crystal	space group	theory	result
potassium calcium nickel fluoride K3CaNi2F9	P-3m1	r2SCAN+U	mean spins with what they induce (Ni) 2 μB
Cu2GeNiO4	P2/m	r2SCAN+U	mean spins with what they induce (Ni) 2 μB
radium gadolinium osmium oxide Ra2GdOsO6	Fm-3m	r2SCAN	mean spins with what they induce (Gd) 6.97 μB; mean spins with what they induce (Os) 2.85 μB
FeTiTe3	P21/m	r2SCAN	mean spins with what they induce (Fe) 3.44 μB; mean spins with what they induce (Ti) 0.25 μB